Calculated properties

crystal & symmetry & method & total magnetic moment per atom [μB per atom] \\
\hline
orthorhombic MnCo$_{2}$H$_{3}$ & Pnma, #62 & DFT (r2SCAN) & 1.02 \\
EuAg4Al & P-6m2 & DFT (r2SCAN) & 1.20 \\
hexagonal VNiP & P$\bar{6}$2m, #189 & DFT (r2SCAN) & 0.53 \\
monoclinic LiCr(CN$_{2}$)$_{2}$ & C2/c, #15 & DFT-PBE & 0.00 \\
tetragonal RhPdPt$_{2}$ & P4/mmm, #123 & DFT-PBE & 0.00 \\
trigonal Mg$_{4}$ZnO$_{4}$(OH)$_{2}$ & P$\bar{3}$m1, #164 & r2SCAN+rVV10 & 0.00 \\
orthorhombic PbTiSiO$_{5}$ & Fmmm, #69 & DFT (r2SCAN) & 0.00 \\
Lu4Nb2O11 & P2 & DFT-PBE & 0.00 \\
Tl3AlF6 & I4/mmm & DFT (r2SCAN) & 0.00 \\
monoclinic Na$_{2}$MgThO$_{4}$ & P2/m, #10 & DFT (r2SCAN) & 0.00 \\
CaCu5-type SrCu$_{5}$ & - & DFT (r2SCAN) & 0.00 \\
monoclinic Cs$_{2}$FeSiO$_{4}$ & Pc, #7 & r2SCAN+U & 0.00 \\
rhombohedral BiMg$_{4}$AlTe$_{4}$ & R3m, #160 & DFT (r2SCAN) & 0.00 \\
monoclinic Tl$_{2}$RuBr$_{6}$ & C2/m, #12 & DFT (r2SCAN) & 0.00 \\
LiCa2Zn & Fm-3m & DFT (r2SCAN) & 0.00 \\
monoclinic TlCl$_{3}$ & C2/m, #12 & rev-vdW-DF2 & 0.00 \\